* silicon carbide [No. 186], substitutional O on the C site at the Si core of the vacancy Frank partial, polytype 4H, Burgers vector b = 1/4[0001], line sense ⟨11-20⟩, fault lying in (0001), best core structure located, defects 12.3 Å apart along the core: r²SCAN shortest interatomic distance to O at the core in charge state 0 1.76 Å, Löwdin Q(O), core site, charge state 0 -0.71 e, distance of the lowest-energy site from the dislocation core centre, charge state 0 4.4 Å, excess Voronoi volume of its most stable site in the clean dislocation core, for charge state 0 -5.5 %